First-principles data

formula, symmetry, system, method, result
Sr11O8, R-3m, spin-orbit: if heavy, "phonons alone in r²SCAN, at 300 K", "phonon-limited resistivity at 300 K in r2SCAN, with any correction for spin-orbit coupling 74.60 μΩ cm; mean free path of electrons at 300 K in r2SCAN, with any correction for spin-orbit coupling 8.9 nm"
Sc2GeSe2, P4/nmm, spin-orbit: if heavy, "phonons alone in r²SCAN, at 300 K", "phonon-limited resistivity at 300 K in r2SCAN, with any correction for spin-orbit coupling 21.67 μΩ cm; mean free path of electrons at 300 K in r2SCAN, with any correction for spin-orbit coupling 12.0 nm"
NbMoN, P4/nmm, spin-orbit: if heavy, "phonons alone in r²SCAN, at 300 K", "phonon-limited resistivity at 300 K in r2SCAN, with any correction for spin-orbit coupling 13.66 μΩ cm; mean free path of electrons at 300 K in r2SCAN, with any correction for spin-orbit coupling 12.5 nm"
rhombohedral Sc2SbTe, R-3m, spin-orbit: if heavy, "the Boltzmann equation for a metal (on r²SCAN's electron-phonon coupling, with PBEsol's spin-orbit correction)", "phonon-limited resistivity at 300 K in r2SCAN, with any correction for spin-orbit coupling 24.60 μΩ cm; phonon-limited resistivity at 300 K along the best direction in r2SCAN, with any correction for spin-orbit coupling 23.43 μΩ cm; ratio of the highest to the lowest resistivity by direction in r2SCAN, with any correction for spin-orbit coupling 1.17; mean free path of electrons at 300 K in r2SCAN, with any correction for spin-orbit coupling 7.1 nm; Drude lifetime of the electrons at 300 K 12.1 fs; resistivity at 300 K of a square wire 8 nm wide in r2SCAN, with any correction for spin-orbit coupling 45.0 μΩ cm"